First-principles data

We ran HSE06 on CoCdBi2O6 (#1) and found that its computed band gap is 1.8 eV.